Formula  Symmetry  Method  Average distance from the Cd site to its 6 nearest neighbors [Å]
Cd7S5Se2  C2/m  r2SCAN meta-GGA  2.762
SnCdSTe  P2$_{1}$/m, No. 11  DFT (PBEsol)  2.863
Mg2SnCdSe4  C2/m  r2SCAN meta-GGA  2.879
Cd$_{2}$Sn$_{2}$SeTe$_{3}$  C2/m, No. 12  DFT (PBEsol)  3.006